Computed values

| Formula | Case | Theory | Remark | Result |
|---|---|---|---|---|
| antiferrodistortive SrTiO₃ | molybdenum dopant on a titanium site, charge +1, spin 1/2, about C1 symmetry, nucleus: O with 1 Ti at 1.93 Å, 1 Mo at 2.00 Å and 2 Sr at 2.70 to 2.76 Å, 2.0 Å from the atom with the most spin | PBEsol on HSE06 geometries | some of the distortion may be the host's own | isotropic ¹⁷O hyperfine coupling a 2.37 MHz; axial ¹⁷O hyperfine coupling b (A∥ = a + 2b) -3.82 MHz; quadrupole coupling eQVzz/h of ¹⁷O -1.31 MHz; net spin on the atom (in its Voronoi cell) 0.035 electrons |
| bare NiSi(010), in the setting Pnma, whose b is the shortest axis | Si atom (bonded to 3 C and N; one of 2 alike) of intact adsorbed SiMe3(NHSiMe3), coverage 0.44 per nm² | RPBE ΔSCF on r2SCAN+rVV10 geometries | its lab check passed, but had no case like this; the thin slab distorts; the surface is metastable, as it has a lower form; at best metastable, as a reacted form is lower | core-level Si 2p3/2 binding energy (from the Fermi level, calibrated to one measured line) 101.62 eV; core-level Si 2p3/2 binding-energy shift (relative to the substrate's own line) 1.94 eV |
| NiCl₂(101̄4) with an extra NiCl₂ formula unit | reaction NiH2* → NiH2(g) at the added Ni atom (originally bonded to 4 Cl), 1.44 nm² supercell | RPBE//r2SCAN+rVV10 | not checked against measurements; a state may be metastable; another spin state is close in energy | desorption energy of the etch product 1.45 eV |
| reconstructed adsorbate-free β-Si₃N₄(0001) | one impact of a neutral 25 eV C atom, normal incidence, impact line 1.78 Å from a N atom 0.8 Å below the top and 0.46 Å from a Si atom 1.9 Å below the top, slab at 0 K | PBEsol on r2SCAN geometries | not checked against measurements; one trajectory, not a mean | lasting energy change (of the relaxed slab holding the C and whatever left it, at rest, over the untouched slab and the free projectile) -5.72 eV |
| the reaction CH2CNH* → CH2CN* + H* on Al-terminated NiAl(100) | - | harmonic transition-state theory on optB88-vdW//rev-vdW-DF2 | the same calculation in rev-vdW-DF2 missed its lab check on barriers | log10 of the forward rate constant in s⁻¹ (200 °C) 1.0; log10 of the forward rate constant in s⁻¹ (300 °C) 3.1; log10 of the forward rate constant in s⁻¹ (400 °C) 4.7; log10 of the backward rate constant in s⁻¹ (300 °C, per site at unit coverages) -0.9; log10 of the reaction probability per collision from the gas (300 °C) 0.0 |
| Ti monomer at an A step (square microfacet) on Os(0001) | - | transition-state theory on PBEsol with r2SCAN+rVV10's prefactor | the same calculation in r2SCAN+rVV10 missed its lab check on barriers | rate per path of descending the step by a hop (25 °C) 7.1 s⁻¹; rate per path of descending the step by a hop (100 °C) 1700 s⁻¹; rate per path of descending the step by a hop (250 °C) 820000 s⁻¹; rate per path of descending the step by a hop (400 °C) 2.6e+07 s⁻¹ |
| the aqueous cleavage of the Ti-O bond of Ti(OH)2F-OTi(OH)3 (a cluster model of TiO2) by HF2⁻ | 3 further explicit waters, etchant at 1 mol/L, a path on which the metal first binds the new group | LC-ωPBE-D3(BJ)/SMD//B3LYP-D4 | this method missed its lab check; includes the metal's uptake of water; the metal may hold too few waters; forms with a further bridge, which can be much lower, were left out | Gibbs energy of the reactant complex relative to the separated reactants (25 °C) 0.0 kJ/mol; Gibbs energy of the first transition state relative to the separated reactants (Ti-F forms, 25 °C) 10.9 kJ/mol; Gibbs energy of the second transition state relative to the separated reactants (Ti-F forms, 25 °C) -16.1 kJ/mol; Gibbs energy of the third transition state relative to the separated reactants (Ti-O breaks, 25 °C) -9.9 kJ/mol |
| reconstructed a-Al₂O₃ surface with F | one impact of a neutral 50 eV Ar atom, impact along the surface normal, aimed at 0.1 Å from the centre of the broadest gap between the top-lying atoms, b = 0.39 Å relative to Al 1.4 Å below the top and b = 1.55 Å relative to O 0.9 Å below the top, slab at 0 K | r2SCAN molecular dynamics | not checked against measurements; the slab is thin for this impact; one trajectory, not a mean; a learned potential made the glass | kinetic energy of the reflected Ar 1.97 eV; share of its energy that the reflected Ar keeps 3.9 %; exit angle of the reflected Ar (from the normal) 7 degrees; scattering angle of the reflected Ar (from its incident direction) 173 degrees |
| H-covered InN(0001) | reaction H* + H* → H2(g) (recombinative desorption) at two neighbouring top atoms (In-H and In-H), H on three top atoms in four, 1.30 nm² cell | r2SCAN+rVV10 | this method missed its lab check on barriers; its electronic state is in doubt | reverse barrier (from the adsorbed products) 0.61 eV |
| P63mc 4H-SiC with 6.25% Cd occupancy of the Si sublattice (3.0×10²¹ cm⁻³) | ordered neutral h-site dopants, 4 C neighbors, undoped-host lattice (r2SCAN), site sym. 3m, w/o SOC | HSE06 on r2SCAN geometries | not checked against measurements | theoretical band gap of the undoped host 3.137 eV |
| 4H-SiC(112̄0) with hydrogen surface termination | reaction Al(CH3)3(g) + H* → Al(CH3)2* + CH4(g) (exchange with a surface group; the two bonds swap partners) at a surface Si atom, cell area 1.07 nm² | HSE06-D3(BJ)//r2SCAN+rVV10 | its k-points omit Γ, so the gap may be too wide | lowest unoccupied level of the slab (after the step, with any gaseous product gone, relative to vacuum) -1.71 eV |
| rutile GeO₂ | vanadium dopant on a germanium site, charge -1, spin 1, about D2h symmetry, nucleus: O with 2 Ge at 1.84 to 1.85 Å and 1 V at 1.97 Å, 1.97 Å from the atom with the most spin, mean of 4 alike | PBEsol on HSE06 geometries | the sign means little, as η is near 1 | quadrupole coupling eQVzz/h of ¹⁷O -5.92 MHz |